Simulation summary

[r2SCAN meta-GGA] tetragonal (P42/nmc) Hf0.5Zr0.5O2 doped with 6.25 at.% Ti (cation basis), lattice-matched to the polar phase's (111) plane under -2% biaxial strain, own minimum-energy orientation, cation disorder from a single Hf15Zr15Ti2O64 SQS (remark: not checked against measurements; the tetragonal cell is distorted, and is tetragonal only on average): theoretical band-gap energy (counting any defect levels) = 3.7 eV
[rev-vdW-DF2] atomic carbon adsorbed as a layer on Si-terminated tetragonal WSi2(112), simulation cell of 1.24 nm² in the surface plane (remark: the surface itself rearranges): φ (coverage 2.4 nm⁻²) = 4.67 eV, mean net charge per adsorbate from Bader analysis, coverage 2.4 per nm² = -2.10 e, φ (coverage 8.0 nm⁻²) = 4.63 eV, mean net charge per adsorbate from Bader analysis, coverage 8.0 per nm² = -2.20 e, φ (coverage 8.8 nm⁻²) = 4.72 eV, mean net charge per adsorbate from Bader analysis, coverage 8.8 per nm² = -2.20 e
[LAK on r2SCAN geometries] amorphous In-Ga-Zn-O (In:Ga:Zn = 5:1:3), O atom (bonded to 4 In; 2.81 Å from the defect) at interstitial H (charge -1; as H on metal; nearest metals In at 1.8 Å, Ga at 2.0 Å, Ga at 2.6 Å, Zn at 2.8 Å and In at 3.4 Å) (remark: such values missed their lab check; a learned potential made the glass; usually not the lowest form at this charge): ¹⁷O quadrupole coupling C_Q (eQV_zz/h) = -2.33 MHz
[CCSD(T)//ωB97X-D3(BJ)] the gas-phase dissociative ionization e⁻ + SiCl2(NHMe2) → SiCl2⁺ + HNMe2 + 2 e⁻ (remark: not checked against measurements): thermochemical onset at 0 K = 10.84 eV
[rev-vdW-DF2] Ir_3 cluster on graphene, most stable structure located, not reacted with the substrate (remark: the same calculation in r2SCAN+rVV10 missed its lab check): average adatom–adatom binding energy per atom of the cluster, isolated-adatom reference (positive = attractive) = 2.13 eV, reaction energy for cluster(N) → cluster(N−1) + isolated adatom, all adsorbed = 3.10 eV, formation energy per atom with respect to bulk metal = 4.06 eV, per-atom atomisation energy of the adsorbed cluster into gas-phase atoms, leaving the clean slab = 3.65 eV
[PBEsol on HSE06 geometries] alpha-quartz SiO2 (P3_221, no. 154), O_i-O_i pair, Q = 0, S = 1, ~C1 (remark: such values missed their lab check; not corrected for spin contamination; values under 150 MHz may be the supercell's): spin-spin dipolar zero-field splitting parameter D = 50273 MHz, magnitude of the transverse zero-field splitting from dipolar spin-spin coupling alone = 54 MHz
[LAK on r2SCAN geometries] amorphous In-Ga-Zn-O (In:Ga:Zn = 3:1:2), O atom (bonded to 1 In and 3 Zn; 3.48 Å from the defect) at an O vacancy holding one H (charge -1; as H on metal; the missing O was bonded to 3 In and 1 Zn; nearest metals In at 1.7 Å, In at 2.1 Å, In at 2.5 Å, In at 2.7 Å and Zn at 3.7 Å) (remark: such values missed their lab check; a learned potential made the glass; it may ionize in a larger cell; metals trap two of the electrons, and in HSE06 such forms are almost never as stable as charge +1): ¹⁷O quadrupole coupling C_Q (eQV_zz/h) = 2.37 MHz
[rev-vdW-DF2] BO adsorbed on Al/Ir-terminated IrAl(110): d_min(B–Ir), adsorbate B to surface Ir = 1.96 Å, d_min(B–Al), adsorbate B to surface Al = 2.25 Å, d_min(O–Al), adsorbate O to surface Al = 1.98 Å, boron–oxygen bond length in the adsorbate = 1.27 Å
[HSE06 on r2SCAN geometries] amorphous In-Ga-Zn oxide (In:Ga:Zn = 2:1:2), O atom (bonded to 1 In and 2 Zn; 3.55 Å from the defect) at an O vacancy (charge +2; the missing O was bonded to 2 In and 2 Zn; nearest metals In at 2.4 Å, Zn at 2.7 Å, In at 2.8 Å, Zn at 3.2 Å and In at 3.6 Å) (remark: such values missed their lab check; a learned potential made the glass; includes a lasting rearrangement of the glass): ¹⁷O quadrupole coupling C_Q (eQV_zz/h) = 4.52 MHz
[rev-vdW-DF2] bond-breaking step that turns adsorbed C2H6 into adsorbed C2H5 plus hydrogen adatom on Al/Ni-terminated NiAl(110): C-H bond length in the transition state (breaking bond) = 1.65 Å, magnitude of the imaginary frequency at the transition state in the rigid-slab approximation = 991 1/cm, Q_ads^TS (Bader, net) = -0.24 e, ZPE correction to the forward barrier = -0.16 eV
[B2GP-PLYP-D3(BJ)//ωB97X-D3(BJ)] gaseous AlH2(hmds), name: (bis(trimethylsilyl)amido)dihydridoaluminium (remark: not checked against measurements): adiabatic ionisation energy = 8.21 eV, AEA = 0.24 eV, vertical detachment energy (VDE) of the anion = 1.22 eV
[HSE06 (relaxed in HSE06)] nitrogen-on-oxygen substitutional defect in InGaZnO4 (amorphous, low density, 5.53 g/cm³), O site originally coordinated by two Ga at 1.81 and 1.90 Å and one In at 2.14 Å (remark: a learned potential made the glass; not checked against measurements, and a related check on crystals missed; one site in one model): effective U of the defect = 0.76 eV
[HSE06 on r2SCAN geometries] amorphous GaZnO_x (Ga/Zn = 1/2), Zn atom (bonded to 4 O; 3.27 Å from the defect) at interstitial H (charge +1; as a hydroxyl; nearest metals Zn at 2.5 Å, Zn at 2.7 Å, Zn at 2.8 Å, Ga at 2.8 Å and Ga at 3.1 Å) (remark: such values missed their lab check; a learned potential made the glass; includes a lasting rearrangement of the glass): ⁶⁷Zn quadrupolar coupling constant C_Q = 23.6 MHz
[scalar-relativistic r2SCAN] isolated neutral Li–Re diatomic system, lowest-energy electronic solution found: energy of the HOMO with the atoms 0.4 Å apart = -6.37 eV, energy of the HOMO with the atoms 0.45 Å apart = -6.43 eV, energy of the HOMO with the atoms 0.5 Å apart = -5.98 eV, energy of the HOMO with the atoms 0.6 Å apart = -5.45 eV, energy of the HOMO with the atoms 0.7 Å apart = -5.24 eV, energy of the HOMO with the atoms 0.8 Å apart = -5.13 eV
[ωB97X-D3(BJ)] MoF6 + N2H4 → Mo(NH2NH)F5 + HF (gas-phase protonolysis): ΔrS(298 K, 1 bar) = -15.2 J/(mol K), zero-point energy difference (products minus reactants) = -3.6 kJ mol⁻¹
[PBEsol ΔSCF on HSE06 geometries] SiO2 on Si(001) under 1.5% biaxial tension, Si atom (bonded to 3 Si at 2.31 to 2.40 Å; 0.0 Å from the defect's centre; 0.7 Å into the Si from the interface) at a Si dangling bond (backed by three Si, a centre of the Pb family) (charge -1; 0.7 Å into the Si from the interface) in a stack (remark: atoms' shifts narrowly missed their lab check; one small model of the interface; the frozen core made Si's shifts 12% too large in test molecules): ΔEB(Si 2p) referenced to the mean EB inside the Si without the defect = -1.40 eV, initial-state contribution to the Si 2p core-level shift relative to the mean line position inside the defect-free Si = -1.47 eV, Si 2p final-state shift, referenced to the mean peak position in the interior of the pristine Si = 0.07 eV